When a C atom (bonded to 4 Si at 1.88 to 1.89 Å; 6.8 Å into the 4H-SiC from the interface) in a stack of SiO2 on 4H-SiC(11-20) is calculated with HSE06 (remark: one small model of the interface), the intrinsic-atomic-orbital (IAO) charge of C (ground state) is -1.06 e.